DFT results

compound & case & method & remark & result \\
\hline
non-crystalline In-Zn oxide of metal composition In:Zn = 1:2 & O atom (bonded to 3 In and 1 Zn; to 3 In and 2 Zn without the defect; 2.13 Å from the defect) at interstitial H (charge -1; as a hydroxyl; nearest metals Zn at 2.4 Å, In at 2.5 Å, Zn at 2.6 Å, In at 2.7 Å and Zn at 2.7 Å) & DFT (r2SCAN) & not checked against measurements; a learned potential made the glass; it may ionize in a larger cell; metals trap two of the electrons, and in HSE06 such forms are almost never as stable as charge +1; without the cell's charged background, about 0.2 eV higher per unit of positive charge; with the core hole its sign may differ & initial-state O 1s binding-energy shift (relative to its element's mean in the defect-free film) -0.12 eV; initial-state O 1s binding-energy shift (relative to the same atom without the defect) -0.03 eV \\
non-crystalline In-Zn oxide of metal composition In:Zn = 2:1 & O atom (bonded to 2 In and 1 Zn; 2.87 Å from the defect) at an O vacancy holding two H (charge +2; as one H on metal and a hydroxyl; the missing O was bonded to 4 In; nearest metals In at 1.9 Å, In at 2.4 Å, In at 2.5 Å, In at 2.9 Å and Zn at 3.5 Å) & DFT (r2SCAN) & not checked against measurements; a learned potential made the glass; without the cell's charged background, about 0.2 eV higher per unit of positive charge; with the core hole its sign may differ & initial-state O 1s binding-energy shift (relative to its element's mean in the defect-free film) -0.10 eV; initial-state O 1s binding-energy shift (relative to the same atom without the defect) 0.08 eV \\
non-crystalline In-Ga oxide of metal composition In:Ga = 3:1 & O atom (bonded to 3 In and 1 Ga; 3.72 Å from the defect) at interstitial H (charge +1; as a hydroxyl; nearest metals Ga at 2.4 Å, In at 2.6 Å, In at 2.7 Å, In at 2.9 Å and In at 3.1 Å) & DFT (r2SCAN) & not checked against measurements; a learned potential made the glass; without the cell's charged background, about 0.2 eV higher per unit of positive charge; with the core hole its sign may differ & initial-state O 1s binding-energy shift (relative to its element's mean in the defect-free film) -0.15 eV; initial-state O 1s binding-energy shift (relative to the same atom without the defect) 0.06 eV \\
a-In–Ga–Zn–O with cation ratio In:Ga:Zn = 1:1:2 & O atom (bonded to 3 Zn; to 1 In and 3 Zn without the defect; 2.07 Å from the defect) at an O vacancy (charge +2; the missing O was bonded to 4 Zn; nearest metals Zn at 2.2 Å, Zn at 2.5 Å, Zn at 2.6 Å, Ga at 3.3 Å and Ga at 3.6 Å) & DFT (r2SCAN) & not checked against measurements; a learned potential made the glass; without the cell's charged background, about 0.2 eV higher per unit of positive charge; with the core hole its sign may differ & initial-state O 1s binding-energy shift (relative to its element's mean in the defect-free film) -0.08 eV; initial-state O 1s binding-energy shift (relative to the same atom without the defect) 0.21 eV \\
low-density amorphous InGaZnO₄ (5.24 g/cm³) & O atom (bonded to 2 In and 1 Zn; 2.62 Å from the defect) at interstitial H (charge -1; as a hydroxyl; nearest metals Zn at 2.5 Å, Zn at 2.6 Å, In at 2.8 Å, Ga at 2.9 Å and Zn at 3.1 Å) & DFT (r2SCAN) & not checked against measurements; a learned potential made the glass; the structure isn't a minimum in HSE06; metals trap two of the electrons, and in HSE06 such forms are almost never as stable as charge +1; without the cell's charged background, about 0.2 eV higher per unit of positive charge; with the core hole its sign may differ & initial-state O 1s binding-energy shift (relative to its element's mean in the defect-free film) -0.36 eV; initial-state O 1s binding-energy shift (relative to the same atom without the defect) 0.08 eV \\
non-crystalline In-Zn oxide of metal composition In:Zn = 1:5 & O atom (neighbours Zn at 1.99 Å (which has 5 O), Zn at 2.00 Å (4 O), Zn at 2.01 Å (4 O), Zn at 2.03 Å (4 O)), pristine, quenched model 3 & DFT (r2SCAN) & not checked against measurements; a learned potential made the glass & initial-state O 1s binding-energy shift (relative to its element's mean in the defect-free film) 0.20 eV \\
non-crystalline In-Zn oxide of metal composition In:Zn = 1:1 & O atom (neighbours Zn at 1.95 Å (which has 4 O), Zn at 1.99 Å (4 O), In at 2.11 Å (5 O), Zn at 2.21 Å (5 O); 3.24 Å from the defect) at an O vacancy holding one H (charge -1; as H on metal; the missing O was bonded to 1 In and 2 Zn; nearest metals Zn at 1.8 Å, In at 2.4 Å, Zn at 2.4 Å, In at 3.4 Å and Zn at 3.7 Å) & DFT (r2SCAN) & not checked against measurements; a learned potential made the glass; it may ionize in a larger cell; metals trap two of the electrons, and in HSE06 such forms are almost never as stable as charge +1; without the cell's charged background, about 0.2 eV higher per unit of positive charge; with the core hole its sign may differ & initial-state O 1s binding-energy shift (relative to its element's mean in the defect-free film) -0.38 eV; initial-state O 1s binding-energy shift (relative to the same atom without the defect) -0.36 eV \\
a-In–Ga–Zn–O with cation ratio In:Ga:Zn = 2:1:2 & O atom (bonded to 2 In and 2 Zn; 3.04 Å from the defect) at an O vacancy holding one H (charge -1; as H on metal; the missing O was bonded to 1 In, 1 Ga and 1 Zn; nearest metals Ga at 1.5 Å, Zn at 1.9 Å, In at 2.0 Å, Zn at 3.4 Å and Zn at 3.7 Å) & DFT (r2SCAN) & not checked against measurements; a learned potential made the glass; it may ionize in a larger cell; metals trap two of the electrons, and in HSE06 such forms are almost never as stable as charge +1; without the cell's charged background, about 0.2 eV higher per unit of positive charge; with the core hole its sign may differ & initial-state O 1s binding-energy shift (relative to its element's mean in the defect-free film) 0.14 eV; initial-state O 1s binding-energy shift (relative to the same atom without the defect) -0.01 eV \\